Calculated properties

transition-state theory on rev-vdW-DF2//r2SCAN+rVV10 run on (111) face of β-PbF2, ligand transfer F* + SiHCl(CH3)2 → Cl* + SiHF(CH3)2, which hands Cl to a top Pb atom (originally bonded to 7 F), 1.35 nm² supercell (remark: r2SCAN+rVV10 missed its lab check on barriers) finished: log10 of the rate in s⁻¹ at which a free site reacts over the barrier with the gas at 1 Torr, 150 °C = -2.0, log10 of the rate in s⁻¹ at which a free site reacts over the barrier with the gas at 1 Torr, 250 °C = -1.6, log10 of the rate in s⁻¹ at which a free site reacts over the barrier with the gas at 1 Torr, 350 °C = -1.3, log10 of the surface reaction rate constant in s⁻¹ at 150 °C, from the adsorbed state = 6.1, log10 of the surface reaction rate constant in s⁻¹ at 250 °C, from the adsorbed state = 7.2, log10 of the surface reaction rate constant in s⁻¹ at 350 °C, from the adsorbed state = 7.9
transition-state theory on RPBE//r2SCAN+rVV10 run on Si0.5Ge0.5(100)(2×1) with two H per dimer (one on each atom), etch step (*Ge)2(*SiH)Ge• + COF2(g) → (*Ge)2(*SiH)GeF + COF(g) (the dangling bond taking F from COF2), cell area 1.22 nm² (remark: r2SCAN+rVV10 missed its lab check on barriers; one random arrangement of the alloy; semilocal DFT tends to lower or remove radicals' barriers) finished: log base 10 of the number of barrier crossings per second per open site from the gas at 25 °C and 1 Torr = -19.9, log base 10 of the number of barrier crossings per second per open site from the gas at 250 °C and 1 Torr = -10.2, log base 10 of the number of barrier crossings per second per open site from the gas at 600 °C and 1 Torr = -4.8
transition-state theory on rev-vdW-DF2//r2SCAN+rVV10 run on hydroxylated m-HfO2(-111) (2.3 terminal OH nm⁻², 2.3 bridging OH nm⁻²), reaction CoCp(CO)2 → Co(C5H5)(CO)* + CO (neutral ligand's displacement), 1.31 nm² supercell (remark: not checked against measurements; a spin crossing wasn't calculated; its electronic state is in doubt; the barrier may be largely the molecule's release from another site; the products lie above the transition state) finished: decadic logarithm of the rate per available site in 1/s, from the gas phase over the barrier, at 1 Torr and 100 °C = -9.9, decadic logarithm of the rate per available site in 1/s, from the gas phase over the barrier, at 1 Torr and 200 °C = -7.7, decadic logarithm of the rate per available site in 1/s, from the gas phase over the barrier, at 1 Torr and 300 °C = -6.2, decadic logarithm of the rate per available site in 1/s, from the gas phase over the barrier, at 1 Torr and 400 °C = -5.1, log10 of the surface reaction rate constant in s⁻¹, starting from the adsorbed state, at 100 °C = -5.8, log10 of the surface reaction rate constant in s⁻¹, starting from the adsorbed state, at 200 °C = -1.6
transition-state theory on RPBE//r2SCAN+rVV10 run on β-Si3N4(0001) with 6.0 NH2 and 6.0 NH per nm², etch step (*N)2(*NH)Si(NH2) + HCl(g) → (*N)2(*NH)SiCl + NH3(g) (HCl replacing NH2), 1.50 nm² cell (remark: r2SCAN+rVV10 missed its lab check on barriers; a higher saddle may lie on the way; the saddle covers only a later part of the step) finished: log10 of the rate in s⁻¹ at which a free site reacts over the barrier with the gas at 1 Torr, 250 °C = -12.2, log10 of the rate in s⁻¹ at which a free site reacts over the barrier with the gas at 1 Torr, 600 °C = -6.2
transition-state theory on rev-vdW-DF2//r2SCAN+rVV10 run on clean (110) surface of GaAs, reaction As(CH3)3(g) → As(CH3)2* + CH3* (dissociative adsorption; As(CH3)2 goes to the As atom and CH3 to the Ga atom) at two bonded surface atoms (bare Ga and bare As), 1.35 nm² supercell (remark: r2SCAN+rVV10 missed its lab check on barriers; a higher saddle may lie on the way; a lower path may exist) finished: decadic logarithm of the rate per available site in 1/s, from the gas phase over the barrier, at 1 Torr and 400 °C = -9.6, decadic logarithm of the rate per available site in 1/s, from the gas phase over the barrier, at 1 Torr and 550 °C = -7.6, decadic logarithm of the rate per available site in 1/s, from the gas phase over the barrier, at 1 Torr and 700 °C = -6.2, log10 of the surface reaction rate constant in s⁻¹, starting from the adsorbed state, at 400 °C = -3.8, log10 of the surface reaction rate constant in s⁻¹, starting from the adsorbed state, at 550 °C = -0.7, log10 of the surface reaction rate constant in s⁻¹, starting from the adsorbed state, at 700 °C = 1.5
transition-state theory on rev-vdW-DF2//r2SCAN+rVV10 run on otherwise H-covered Ge(001)-2×1, reaction GeCl4(g) → GeCl3* + Cl* (dissociative adsorption) at the two atoms of one dimer (bare Ge and bare Ge), 2.56 nm² cell (remark: r2SCAN+rVV10 missed its lab check on barriers) finished: decadic logarithm of the rate per available site in 1/s, from the gas phase over the barrier, at 1 Torr and 300 °C = 2.8, decadic logarithm of the rate per available site in 1/s, from the gas phase over the barrier, at 1 Torr and 400 °C = 2.7, decadic logarithm of the rate per available site in 1/s, from the gas phase over the barrier, at 1 Torr and 500 °C = 2.6, log10 of the surface reaction rate constant in s⁻¹, starting from the adsorbed state, at 300 °C = 10.5, log10 of the surface reaction rate constant in s⁻¹, starting from the adsorbed state, at 400 °C = 10.8, log10 of the surface reaction rate constant in s⁻¹, starting from the adsorbed state, at 500 °C = 11.0
transition-state theory on HSE06-D3(BJ)//r2SCAN+rVV10 with a ωB97M-V cluster correction run on α-cristobalite SiO2(101) surface with 4.9 single silanol groups/nm², reaction O-SiH2(NEt2)* + H2O → O-SiH(NEt2)(OH)* + H2 (co-reactant's ligand exchange; following O-H* + SiH2(NEt2)2 → O-SiH2(NEt2)* + HNEt2; the grafted Si is bonded to one O of the surface), cell area 1.63 nm² (remark: r2SCAN+rVV10 missed its lab check on barriers; a higher saddle may lie on the way) finished: decadic logarithm of the rate of passage over the barrier (s⁻¹ per empty site) starting from gas at 1 Torr and 100 °C = -12.6, decadic logarithm of the rate of passage over the barrier (s⁻¹ per empty site) starting from gas at 1 Torr and 200 °C = -9.8, decadic logarithm of the rate of passage over the barrier (s⁻¹ per empty site) starting from gas at 1 Torr and 300 °C = -7.9, decadic logarithm of the rate of passage over the barrier (s⁻¹ per empty site) starting from gas at 1 Torr and 400 °C = -6.6, base-10 logarithm of the forward reaction rate constant (s⁻¹) from the adsorbed complex at 100 °C = -10.6, base-10 logarithm of the forward reaction rate constant (s⁻¹) from the adsorbed complex at 200 °C = -5.9
transition-state theory on r2SCAN+rVV10 run on H-passivated Si(001)-2×1, reaction GeH3SiH3(g) + H* → GeH3* + SiH4(g) (exchange with a surface group; the molecule's Ge atom gives one of its own H atoms to the leaving group, and takes the surface's) at a surface Si atom, cell area 2.36 nm² (remark: not checked against measurements) finished: decadic logarithm of the rate of passage over the barrier (s⁻¹ per empty site) starting from gas at 1 Torr and 400 °C = -7.0, decadic logarithm of the rate of passage over the barrier (s⁻¹ per empty site) starting from gas at 1 Torr and 600 °C = -4.7, decadic logarithm of the rate of passage over the barrier (s⁻¹ per empty site) starting from gas at 1 Torr and 800 °C = -3.3, decadic logarithm of the rate of passage over the barrier (s⁻¹ per empty site) starting from gas at 1 Torr and 1000 °C = -2.3, base-10 logarithm of the forward reaction rate constant (s⁻¹) from the adsorbed complex at 400 °C = 1.8, base-10 logarithm of the forward reaction rate constant (s⁻¹) from the adsorbed complex at 600 °C = 4.4
transition-state theory on rev-vdW-DF2//r2SCAN+rVV10 run on TiN(111), with a full layer of NH in the places of the next N, reaction N-H* + TiF4 → N-TiF3* + HF (first ligand exchange), 0.93 nm² cell (remark: r2SCAN+rVV10 missed its lab check on barriers; a higher saddle may lie on the way; the products lie above the transition state; the saddle covers only a later part of the step) finished: decadic logarithm of the rate per available site in 1/s, from the gas phase over the barrier, at 1 Torr and 300 °C = 4.1, decadic logarithm of the rate per available site in 1/s, from the gas phase over the barrier, at 1 Torr and 400 °C = 3.6, decadic logarithm of the kinetic constant in 1/s from the starting configuration of the reaction path at 100 °C = 5.3, decadic logarithm of the kinetic constant in 1/s from the starting configuration of the reaction path at 200 °C = 6.9, decadic logarithm of the kinetic constant in 1/s from the starting configuration of the reaction path at 300 °C = 8.0, decadic logarithm of the kinetic constant in 1/s from the starting configuration of the reaction path at 400 °C = 8.7
transition-state theory on rev-vdW-DF2//r2SCAN+rVV10 run on hydroxylated monoclinic-phase ZrO2(-111) at 4.5 bridging OH per nm², reaction O-Zr(OtBu)3* + H2O → O-Zr(OH)(OtBu)2* + tBuOH (co-reactant's ligand exchange; following O-H* + Zr(OtBu)4 → O-Zr(OtBu)3* + tBuOH; the grafted Zr is bonded to two O of the surface), cell area 1.33 nm² (remark: r2SCAN+rVV10 missed its lab check on barriers; a higher saddle may lie on the way; the barrier may be largely the molecule's release from another site) finished: decadic logarithm of the rate of passage over the barrier (s⁻¹ per empty site) starting from gas at 1 Torr and 200 °C = 3.0, decadic logarithm of the rate of passage over the barrier (s⁻¹ per empty site) starting from gas at 1 Torr and 300 °C = 2.8, decadic logarithm of the rate of passage over the barrier (s⁻¹ per empty site) starting from gas at 1 Torr and 400 °C = 2.6, base-10 logarithm of the forward reaction rate constant (s⁻¹) from the adsorbed complex at 100 °C = 0.6, base-10 logarithm of the forward reaction rate constant (s⁻¹) from the adsorbed complex at 200 °C = 3.1, base-10 logarithm of the forward reaction rate constant (s⁻¹) from the adsorbed complex at 300 °C = 4.8
transition-state theory on r2SCAN+rVV10 run on α-Al2O3(0001) hydroxylated to 15.3 bridging OH/nm², reaction O-H* + GeH4 → O-GeH3* + H2 (first ligand exchange), cell area 1.37 nm² (remark: this method missed its lab check on barriers) finished: decadic logarithm of the rate of passage over the barrier (s⁻¹ per empty site) starting from gas at 1 Torr and 100 °C = -21.8, decadic logarithm of the rate of passage over the barrier (s⁻¹ per empty site) starting from gas at 1 Torr and 200 °C = -16.8, decadic logarithm of the rate of passage over the barrier (s⁻¹ per empty site) starting from gas at 1 Torr and 300 °C = -13.5, decadic logarithm of the rate of passage over the barrier (s⁻¹ per empty site) starting from gas at 1 Torr and 400 °C = -11.2, base-10 logarithm of the forward reaction rate constant (s⁻¹) from the adsorbed complex at 100 °C = -15.8, base-10 logarithm of the forward reaction rate constant (s⁻¹) from the adsorbed complex at 200 °C = -10.2
transition-state theory on rev-vdW-DF2//r2SCAN+rVV10 run on a-Si2N2O (1.7 NH2 nm⁻², 3.4 OH nm⁻², 3.4 NH nm⁻²), etch step (*N)(*O)2Si(NH2) + H2O(g) → (*N)(*O)2Si(OH) + NH3(g) (H2O replacing NH2), Si site with initial bond lengths Si-O 1.63, 1.64 Å and Si-N 1.71, 1.72 Å, breaking the 1.71 Å bond, 1.18 nm² cell (remark: r2SCAN+rVV10 missed its lab check on barriers; its edge-sharing tetrahedra may be unusually reactive; one patch of a glass that a learned potential made; one site of one small amorphous model; the surface is metastable, as it has a lower form) finished: log base 10 of the number of barrier crossings per second per open site from the gas at 250 °C and 1 Torr = -2.5, log base 10 of the number of barrier crossings per second per open site from the gas at 600 °C and 1 Torr = -0.8, log10 k (k in s⁻¹, reaction from the adsorbed state, 25 °C) = -6.6, log10 k (k in s⁻¹, reaction from the adsorbed state, 250 °C) = 1.8, log10 k (k in s⁻¹, reaction from the adsorbed state, 600 °C) = 6.2
transition-state theory on HSE06-D3(BJ)//r2SCAN+rVV10 run on otherwise H-saturated Ge(001)(2×1), reaction SbH3(g) → SbH2* + H* (dissociative adsorption; SbH2 goes to the Sn atom and H to the Ge atom) at the two atoms of one dimer (bare Ge and bare Sn), 2.56 nm² supercell (remark: r2SCAN+rVV10 missed its lab check on barriers; one fragment hasn't reached its own site) finished: decadic logarithm of the rate per available site in 1/s, from the gas phase over the barrier, at 1 Torr and 500 °C = 4.5, log10 of the surface reaction rate constant in s⁻¹, starting from the adsorbed state, at 300 °C = 7.4, log10 of the surface reaction rate constant in s⁻¹, starting from the adsorbed state, at 400 °C = 8.1, log10 of the surface reaction rate constant in s⁻¹, starting from the adsorbed state, at 500 °C = 8.7
transition-state theory on rev-vdW-DF2//r2SCAN+rVV10 run on LaF3(0001) surface, ligand transfer F* + SiBr(CH3)3 → Br* + SiF(CH3)3, which hands Br to a top La atom (originally bonded to 9 F), 1.33 nm² supercell (remark: r2SCAN+rVV10 missed its lab check on barriers) finished: log10 of the rate in s⁻¹ at which a free site reacts over the barrier with the gas at 1 Torr, 150 °C = -4.6, log10 of the rate in s⁻¹ at which a free site reacts over the barrier with the gas at 1 Torr, 250 °C = -3.8, log10 of the rate in s⁻¹ at which a free site reacts over the barrier with the gas at 1 Torr, 350 °C = -3.2, log10 of the surface reaction rate constant in s⁻¹ at 150 °C, from the adsorbed state = 2.2, log10 of the surface reaction rate constant in s⁻¹ at 250 °C, from the adsorbed state = 3.9, log10 of the surface reaction rate constant in s⁻¹ at 350 °C, from the adsorbed state = 5.1
transition-state theory on r2SCAN+rVV10 run on pristine (10-10) facet of hexagonal wurtzite ZnO, etch step NF3(g) → F (on 1 Zn) + F (on 2 Zn) + NF (on 1 O), with the surface's Zn-O formed, and Zn-O parted (NF3 breaking its N-F bond), cell area 1.34 nm² (remark: not checked against measurements; a lower path may exist) finished: log base 10 of the number of barrier crossings per second per open site from the gas at 25 °C and 1 Torr = 2.6, log base 10 of the number of barrier crossings per second per open site from the gas at 250 °C and 1 Torr = 2.3, log base 10 of the number of barrier crossings per second per open site from the gas at 600 °C and 1 Torr = 2.4, log10 k (k in s⁻¹, reaction from the adsorbed state, 25 °C) = 7.1, log10 k (k in s⁻¹, reaction from the adsorbed state, 250 °C) = 9.4, log10 k (k in s⁻¹, reaction from the adsorbed state, 600 °C) = 10.6
transition-state theory on RPBE//r2SCAN+rVV10 run on bare zinc-blende ZnS(110), etch step CHF3(g) → CHF2 (on 1 S) + F (on 1 Zn) (CHF3 breaking its C-F bond), 1.22 nm² cell (remark: not checked against measurements) finished: log10 of the rate in s⁻¹ at which a free site reacts over the barrier with the gas at 1 Torr, 25 °C = -32.6, log10 of the rate in s⁻¹ at which a free site reacts over the barrier with the gas at 1 Torr, 250 °C = -17.9, log10 of the rate in s⁻¹ at which a free site reacts over the barrier with the gas at 1 Torr, 600 °C = -9.8